First-principles data

- monoclinic CaLa₂Ni₄Al₂ (C2/m, no. 12): r2SCAN atomic volume 19.6 Å³ per atom
- monoclinic AgIn₆Bi₂ (P2₁/c, no. 14): r2SCAN+rVV10 product of resistivity and electron mean free path along the least favourable axis 18.8 ×10⁻¹⁶ Ω m²
- rhombohedral Sb₂Te₂Se (R3m, no. 160): r2SCAN+rVV10 EFG V_zz (Se) -8.12 ×10²¹ V/m², EFG asymmetry (Se) 0.00
- Ca3Ag4Sn4 (Immm): r2SCAN width of the hyperbolic frequency range 0.31 eV, mean ε2 over 800–2500 nm (interband only, no Drude term) 16
- tetragonal La₂Pd₄GaP₃ (P4̄m2, no. 115): r2SCAN shear elastic modulus 44.3 GPa, modulus of elasticity in tension 119 GPa, Poisson's ratio ν 0.34, density ρ 7.89 g/cm³, modulus of hydrostatic compression 126 GPa, A_U 0.37
- orthorhombic Mn₃SiC (Cmcm, no. 63): r2SCAN n(Mn 3d) per atom summed over filled states 5.8, occupied Mn 3d band center relative to the Fermi level -2.66 eV, n(Si 3p) per atom summed over filled states 3.1, occupied Si 3p band center relative to the Fermi level -4.35 eV, n(C 2p) per atom summed over filled states 3.4, occupied C 2p band center relative to the Fermi level -5.14 eV
- orthorhombic MgP₂ (Cmce, no. 64): r2SCAN K_0 68 GPa
- Rb3K2AuBi2 (R-3m): r2SCAN+rVV10 shifted to the HSE06 gap refractive index at 589 nm (E ⊥ c) 2.93, refractive index n in the crystallographic c direction at λ = 589 nm 6.13
- CaCl2·6H2O (P321): r2SCAN+rVV10 energy separation between the two highest valence bands 0.00 eV
- triclinic C₁₂H₁₃CdI₂N₅ (P1̄, no. 2): r2SCAN+rVV10 computed lowest direct bandgap including spin-orbit interaction 2.50 eV
- rhombohedral TlAg₂RuCl₆ (R3̄, no. 148): HSE06 size of the largest magnetic moment inside any ruthenium atomic sphere 0.77 μ_B
- orthorhombic Cs₂TiS₃ (Cmcm, no. 63): r2SCAN+rVV10 electron mass parallel to the c-axis 0.39 m_e, conduction-band effective mass along a 15 m_e, m_e* along b 17 m_e